{"formula": "a free-standing (0001) film of 7 cation layers cut from wurtzite (P63mc) ZnO", "case": "2×2 cell, with 2 × (OH⁻ added on the positive face and H⁺ added on the negative face), doped with 1 In for Zn and 1 N for O per 36 Å² cell, dopants in the outermost cation layer at the polarization's negative face", "xc": "r2SCAN+rVV10", "remark": "not checked against measurements", "minimum In–N distance [Å]": 2.05, "change in bond vectors far from the dopant atoms (mean) [Å]": 0.00}